First-principles data

Compound; System; Method; Remark; ¹⁷O quadrupolar coupling constant C_Q [MHz]
a-GaZnO (Ga:Zn = 2:1); "O atom (bonded to 3 Ga; 2.98 Å from the defect) at interstitial H (charge -1; as H on metal; nearest metals Ga at 1.6 Å, Ga at 3.3 Å, Ga at 3.4 Å, Ga at 3.5 Å and Ga at 3.5 Å)"; LAK on r2SCAN geometries; "such values missed their lab check; a learned potential made the glass; usually not the lowest form at this charge"; 4.63